First-principles data

Task: estimate the LDA result for the (100) surface plane of tetragonal AgTaO3 (5.5 Å thin film).
Answer: conduction band minimum below the vacuum level 4.18 eV

Q: What does MS2 give for ZrS2 in R-3m, no. 166?
A: The effective mass of electrons is 0.61 m₀.

Task: estimate the r2SCAN+rVV10 result for K3ScH6 in C2/m, no. 12.
Answer: effective mass of electrons 0.85 m₀

Q: What does PBEsol give for Co substituting for Ru in Ba2LaRuO6 in P-1 (1 in 4) (remark: not the ground state)?
A: The energy of substitution is 1.35 eV.

Task: estimate the mBEEF result for RhZn2Al6 in P-62m, no. 189 (remark: doubtful: it includes the strain energy of another functional's geometry).
Answer: formation enthalpy -0.30 eV atom⁻¹

Q: What does TM give for SrRu2GeAs in I4mm, no. 107?
A: The density of states N(E) averaged over approximately EF ± 0.4 eV is 0.501 states/eV per atom.

Task: estimate the HSE06 result for neutral silver on the lanthanum site (AgLa) (next to 4 Ag, 1 Al and 9 La) in La4AgAl in P4/mmm, no. 123 (24 atoms per supercell).
Answer: density of states N(E) averaged over approximately EF ± 0.4 eV 0.814 states/eV per atom

Task: estimate the revTPSS result for Mn substituting for Ge (site 2 of 3) in CaGeO3 wollastonite in P-1 (1 in 6).
Answer: total spin magnetic moment of the cell 3 Bohr magnetons and maximum local spin moment 2.543 Bohr magnetons

Task: estimate the mTASK result for the (110) surface plane of CsPbI3 in Cmcm, no. 63 (9.0 Å thin film).
Answer: conduction band minimum below the vacuum level 2.02 eV

Task: estimate the SevenNet-l3i5 (machine-learned potential) result for a gallium-for-lead substitution (GaPb) (site 1 of 2) in Pb2ZrNbO6 in R3m, no. 160 (substitution level 1/8).
Answer: energy of substitution -0.63 eV

Task: estimate the r2SCAN+D3(BJ)+SOC result for the (110) surface plane of MgHfPtZn in F-43m, no. 216 (6.8 Å thin film).
Answer: density of states N(E) averaged over approximately EF ± 0.2 eV 0.604 states/eV per atom

Q: What does r2SCAN give for RbI2 in I4/mmm?
A: The volume per atom is 50.6 Å³/atom.